Simulation summary

aqueous reaction Sn(OH)3-NHSn(OH)3 + F⁻ (Sn–N cleavage, cluster model of an oxidized Sn nitride surface), 3 further explicit waters, etchant at 1 mol/L, a path on which the metal first binds the new group; LC-ωPBE-D3(BJ)/SMD//B3LYP-D4 (remark: this method missed its lab check; the metal has fewer neighbors than in many solids, so may react far more easily than its film; the metal may hold too few waters; ωB97M-V's barriers on metals are below measured ones; forms with a further bridge, which can be much lower, were left out); activation free energy at 25 °C (largest rise from the reactants or any earlier minimum) 73.9 kJ/mol; lg(k/s⁻¹) per bond from Eyring theory at 25 °C and c(etchant) = 1 mol/L -0.2
Si-Br hydrolysis of SiH(SiH3)2-Br by H2O (halogen-etched Si cluster model, aqueous), 3 further explicit waters, in pure water, associative path; ωB97M-V/C-PCM//B3LYP-D4 (remark: this method missed its lab check; rough, as its top isn't a saddle); activation free energy at 25 °C (largest rise from the reactants or any earlier minimum) 26.8 kJ/mol; log10(k_Eyring/s⁻¹) per bond at 25 °C in pure water 8.1
aqueous oxidation of the Si-Si bond of SiF-Si at a corner of a ten-atom cage cut from silicon and capped with H, as on a (111) face (a cluster model of silicon) by H2O2, 3 further explicit waters, etchant at 1 mol/L, multistep oxidation; r2SCAN-D4/SMD//B3LYP-D4 (remark: this method missed its lab check); activation free energy at 25 °C (largest rise from the reactants or any earlier minimum) 54.1 kJ/mol; lg(k/s⁻¹) per bond from Eyring theory at 25 °C and c(etchant) = 1 mol/L 3.3
neutral hydrolysis of the Ge–H bond of SiGe in aqueous media (cluster model: GeH2(SiH3)–H), 3 further explicit waters, in pure water, direct path with no adduct; r2SCAN-D4/SMD//B3LYP-D4 (remark: this method missed its lab check; ωB97M-V's barriers for Ge and SiGe are far above those from measured etch rates); activation free energy at 25 °C (largest rise from the reactants or any earlier minimum) 168.0 kJ/mol; log10(k_Eyring/s⁻¹) per bond at 25 °C in pure water -16.6
the aqueous cleavage of the Si-Si bond of Si(OH)3-SiH3 (a cluster model of silicon) by HF, 1 further explicit water, etchant at 1 mol/L, associative path; ωB97M-V/SMD//B3LYP-D4 (remark: this method missed its lab check); activation free energy at 25 °C (largest rise from the reactants or any earlier minimum) 95.3 kJ/mol; lg(k/s⁻¹) per bond from Eyring theory at 25 °C and c(etchant) = 1 mol/L -3.9; Eyring log(k2/M⁻¹ s⁻¹) per bond at 25 °C and infinite dilution -3.9
Ga–O bond cleavage in the gallium silicate cluster model Ga(OH)2(H2O)–OSi(OH)3 by HF with H3O⁺ in aqueous solution, 3 further explicit waters, etchant at 1 mol/L, its parts already together, a path on which the metal first binds the new group; ωB97M-V/SMD//B3LYP-D4 (remark: this method missed its lab check; the metal has fewer neighbors than in many solids, so may react far more easily than its film; the metal may hold too few waters; ωB97M-V's barriers on metals are below measured ones; forms with a further bridge, which can be much lower, were left out); activation free energy at 25 °C (largest rise from the reactants or any earlier minimum) 39.8 kJ/mol; base-10 logarithm of the per-bond Eyring rate in s⁻¹ at 25 °C and a pre-associated etchant concentration of 1 mol L⁻¹ 5.8
aqueous-phase Si–N bond breaking by HF in silicon nitride modeled by the SiF3-NHSiH3 cluster, 3 further explicit waters, etchant at 1 mol/L, associative path; ωB97M-V/C-PCM//B3LYP-D4 (remark: this method missed its lab check; ωB97M-V's Si-N barriers are far below those from measured etch rates); activation free energy at 25 °C (largest rise from the reactants or any earlier minimum) 54.7 kJ/mol; lg(k/s⁻¹) per bond from Eyring theory at 25 °C and c(etchant) = 1 mol/L 3.2
the aqueous cleavage of the Si-Ge bond of Si(GeH3)2(OH)-GeH3 (a cluster model of SiGe) by OH⁻, 3 further explicit waters, etchant at 1 mol/L, associative path; r2SCAN-D4/SMD//B3LYP-D4 (remark: this method missed its lab check; ωB97M-V's barriers for Ge and SiGe are far above those from measured etch rates); activation free energy at 25 °C (largest rise from the reactants or any earlier minimum) 59.2 kJ/mol; lg(k/s⁻¹) per bond from Eyring theory at 25 °C and c(etchant) = 1 mol/L 2.4
aqueous-phase reaction of F⁻ with Si(GeH3)(OH)2-H (SiGe cluster model) that breaks the Si-H bond, 3 further explicit waters, etchant at 1 mol/L, associative path; ωB97M-V/SMD//B3LYP-D4 (remark: this method missed its lab check); activation free energy at 25 °C (largest rise from the reactants or any earlier minimum) 69.1 kJ/mol; lg(k/s⁻¹) per bond from Eyring theory at 25 °C and c(etchant) = 1 mol/L 0.7; Eyring log(k2/M⁻¹ s⁻¹) per bond at 25 °C and infinite dilution 0.7
wet-etch step in which aqueous Cl⁻ breaks the Ge-O bond of the GeO2 cluster model Ge(OH)3-OGe(OH)3, 3 further explicit waters, etchant at 1 mol/L, associative path; r2SCAN-D4/SMD//B3LYP-D4 (remark: this method missed its lab check); activation free energy at 25 °C (largest rise from the reactants or any earlier minimum) 68.7 kJ/mol; lg(k/s⁻¹) per bond from Eyring theory at 25 °C and c(etchant) = 1 mol/L 0.8
HF-induced splitting of Si(OH)3-OSiH3 (SiO2 model cluster) at its Si–O bond under aqueous conditions, 1 further explicit water, etchant at 1 mol/L, associative path; ωB97M-V/C-PCM//B3LYP-D4 (remark: this method missed its lab check); activation free energy at 25 °C (largest rise from the reactants or any earlier minimum) 80.8 kJ/mol; lg(k/s⁻¹) per bond from Eyring theory at 25 °C and c(etchant) = 1 mol/L -1.4
the aqueous cleavage of the Si-C bond of Si(OH)3-CH2Cl (a cluster model of a low-k film, as made or after a plasma) by acid hydrolysis with H3O⁺, 3 further explicit waters, etchant at 1 mol/L, direct path with no adduct; r2SCAN-D4/SMD//B3LYP-D4 (remark: this method missed its lab check; probably too high, as the hydronium must stay beside the bond); activation free energy at 25 °C (largest rise from the reactants or any earlier minimum) 179.1 kJ/mol; lg(k/s⁻¹) per bond from Eyring theory at 25 °C and c(etchant) = 1 mol/L -18.6
aqueous cleavage of the Ga-N bond of [Ga(OH)3-NH2]⁻ (a cluster model of GaN in an alkali) by water, 3 further explicit waters, in pure water, hydrolysis; ωB97M-V/SMD//B3LYP-D4 (remark: this method missed its lab check; the metal has fewer neighbors than in many solids, so may react far more easily than its film; the metal may hold too few waters; ωB97M-V's barriers on metals are below measured ones); activation free energy at 25 °C (largest rise from the reactants or any earlier minimum) 5.0 kJ/mol; log10(k_Eyring/s⁻¹) per bond at 25 °C in pure water 11.9
the aqueous cleavage of the Si-O bond of Si(OH)2F-OSi(OH)3 (a cluster model of SiO2) by OH⁻, 1 further explicit water, etchant at 1 mol/L, an alternative to the lowest path found, associative path; ωB97M-V/SMD//B3LYP-D4 (remark: this method missed its lab check; with so few waters the separated reactants lie too high, so the etchant seems too reactive); activation free energy at 25 °C (largest rise from the reactants or any earlier minimum) 48.1 kJ/mol
bond-cleaving attack of HF, accompanied by AcOH, on the Si–N bond of the Si3N4 cluster model Si(NHSiH3)2(OH)-NHSiH3 in water, 3 further explicit waters, etchant at 1 mol/L, its parts already together, an alternative to the lowest path found, associative path; ωB97M-V/SMD//B3LYP-D4 (remark: this method missed its lab check; ωB97M-V's Si-N barriers are far below those from measured etch rates); activation free energy at 25 °C (largest rise from the reactants or any earlier minimum) 33.0 kJ/mol
Si–O bond cleavage in Si(OH)2F-OSiH3 (a cluster model of SiO2) by OH⁻ in aqueous solution, 3 further explicit waters, etchant at 1 mol/L, associative path; PBE0-D3(BJ)/SMD//B3LYP-D4 (remark: this method missed its lab check); activation free energy at 25 °C (largest rise from the reactants or any earlier minimum) 58.6 kJ/mol; lg(k/s⁻¹) per bond from Eyring theory at 25 °C and c(etchant) = 1 mol/L 2.5
H2PO4⁻-mediated hydrolysis of the Si–O linkage in the SiO2 model compound Si(OH)2F-OSi(OH)3 under aqueous conditions, 3 further explicit waters, etchant at 1 mol/L, associative path; LC-ωPBE-D3(BJ)/SMD//B3LYP-D4 (remark: this method missed its lab check); activation free energy at 25 °C (largest rise from the reactants or any earlier minimum) 59.2 kJ/mol; lg(k/s⁻¹) per bond from Eyring theory at 25 °C and c(etchant) = 1 mol/L 2.4
the aqueous cleavage of the Si-N bond of Si(NH2)3-NH2 (a cluster model of silicon nitride) by water (helped by H2PO4⁻), 3 further explicit waters, etchant at 1 mol/L, an alternative to the lowest path found, associative path; PBE0-D3(BJ)/SMD//B3LYP-D4 (remark: this method missed its lab check; ωB97M-V's Si-N barriers are far below those from measured etch rates); activation free energy at 25 °C (largest rise from the reactants or any earlier minimum) 34.0 kJ/mol
rupture of the Si–N linkage of Si(OH)3–NHSiH3 (a molecular model of silicon nitride) on reaction with the F⁻ ion in water, no further explicit waters, etchant at 1 mol/L, associative path; ωB97M-V/C-PCM//B3LYP-D4 (remark: this method missed its lab check; with so few waters the separated reactants lie too high, so the etchant seems too reactive; ωB97M-V's Si-N barriers are far below those from measured etch rates); activation free energy at 25 °C (largest rise from the reactants or any earlier minimum) 72.5 kJ/mol; lg(k/s⁻¹) per bond from Eyring theory at 25 °C and c(etchant) = 1 mol/L 0.1
breaking of the silicon-silicon bond in Si(OH)3-SiH3 (a molecular model of silicon) by the OH⁻ ion in water, 4 further explicit waters, etchant at 1 mol/L, associative path; LC-ωPBE-D3(BJ)/SMD//B3LYP-D4 (remark: this method missed its lab check); activation free energy at 25 °C (largest rise from the reactants or any earlier minimum) 57.2 kJ/mol; lg(k/s⁻¹) per bond from Eyring theory at 25 °C and c(etchant) = 1 mol/L 2.8
the aqueous cleavage of the Si-N bond of SiH(NH2)2-NHSiH3 (a cluster model of hydrogen-rich nitride or polysilazane) by HF2⁻, 3 further explicit waters, etchant at 1 mol/L, associative path; DLPNO-CCSD(T)/CBS//B3LYP-D4 plus ωB97M-V/SMD solvation (remark: this method missed its lab check; probably overstates the barrier, as another protonated group would leave first; ωB97M-V's Si-N barriers are far below those from measured etch rates); activation free energy at 25 °C (largest rise from the reactants or any earlier minimum) 70.4 kJ/mol; lg(k/s⁻¹) per bond from Eyring theory at 25 °C and c(etchant) = 1 mol/L 0.5
Zr-O hydrolysis step in acidic wet etching of ZrO2 (modeled by the Zr(OH)3-OZr(OH)3 cluster) with aqueous H3O⁺, 3 further explicit waters, etchant at 1 mol/L, hydrolysis; ωB97M-V/SMD//B3LYP-D4 (remark: this method missed its lab check; the metal has fewer neighbors than in many solids, so may react far more easily than its film; the metal may hold too few waters; ωB97M-V's barriers on metals are below measured ones; forms with a further bridge, which can be much lower, were left out); activation free energy at 25 °C (largest rise from the reactants or any earlier minimum) 58.1 kJ/mol; lg(k/s⁻¹) per bond from Eyring theory at 25 °C and c(etchant) = 1 mol/L 2.6
the aqueous cleavage of the Sn-O bond of Sn(OH)3-OSn(OH)3 (a cluster model of SnO2) by water, 4 further explicit waters, in pure water, hydrolysis; PBE0-D3(BJ)/SMD//B3LYP-D4 (remark: this method missed its lab check; the metal has fewer neighbors than in many solids, so may react far more easily than its film; the metal may hold too few waters; ωB97M-V's barriers on metals are below measured ones; forms with a further bridge, which can be much lower, were left out); activation free energy at 25 °C (largest rise from the reactants or any earlier minimum) 39.0 kJ/mol; log10(k_Eyring/s⁻¹) per bond at 25 °C in pure water 6.0
Si–H bond oxidation in Si(OH)F2-H by aqueous H2O2, 3 further explicit waters, etchant at 1 mol/L, multistep oxidation; ωB97M-V/SMD//B3LYP-D4 (remark: this method missed its lab check); activation free energy at 25 °C (largest rise from the reactants or any earlier minimum) 95.0 kJ/mol; lg(k/s⁻¹) per bond from Eyring theory at 25 °C and c(etchant) = 1 mol/L -3.8; Eyring log(k2/M⁻¹ s⁻¹) per bond at 25 °C and infinite dilution -3.8